When V4As2CN [P-3m1] is calculated with r2SCAN, the phonon-limited resistivity at 300 K is 61.9 μΩ cm.
We ran PBEsol on Ru2MoNb3 [P4/mmm] and found that its phonon-limited resistivity at 300 K is 87.5 μΩ cm.
When ZnNi2La2 [Immm] is calculated with r2SCAN, the phonon-limited resistivity at 300 K is 79.6 μΩ cm.
When Heusler AlCu2Ti is calculated with r2SCAN, the phonon-limited resistivity at 300 K is 15.6 μΩ cm.
When Au5ZrSb [P4/mmm] is calculated with r2SCAN, the phonon-limited resistivity at 300 K is 34.5 μΩ cm.
We ran r2SCAN on In3AuNi2 [Cmmm] and found that its phonon-limited resistivity at 300 K is 12.5 μΩ cm.
When ZnCaGeH [P4/nmm] is calculated with r2SCAN, the phonon-limited resistivity at 300 K is 22.8 μΩ cm.
When NbRuIrMo [Pmmm] (on the lattice of NbRuIrCo) is calculated with r2SCAN, the phonon-limited resistivity at 300 K is 11.3 μΩ cm.
We ran r2SCAN on MoRu2Ni [P-6m2] (at 3 GPa) and found that its phonon-limited resistivity at 300 K is 27.5 μΩ cm.
When SnTi3 [Pmmn] (on the lattice of Ti3Al) is calculated with PBEsol, the phonon-limited resistivity at 300 K is 91.2 μΩ cm.
We ran r2SCAN on Cu3Ni [Pmm2] and found that its phonon-limited resistivity at 300 K is 3.7 μΩ cm. In the lab, Cu0.75Ni0.25 (alloy, Fm-3m) shows a resistivity of 30.6 μΩ cm (polycrystal, 293 K, annealed, nominal composition).
We ran r2SCAN on InY3N [Pm-3m] and found that its phonon-limited resistivity at 300 K is 24.9 μΩ cm.
When MgLaCuAu [R3m] (on the lattice of MgLaPtAu) is calculated with PBEsol, the phonon-limited resistivity at 300 K is 24.2 μΩ cm.
We ran r2SCAN on HfCuNi [I4mm] and found that its phonon-limited resistivity at 300 K is 17.1 μΩ cm.
We ran r2SCAN on Ga2ZnAu2La [P-3m1] and found that its phonon-limited resistivity at 300 K is 37.9 μΩ cm.
We ran r2SCAN on MoTi3N4 [P-6m2] and found that its phonon-limited resistivity at 300 K is 49.1 μΩ cm.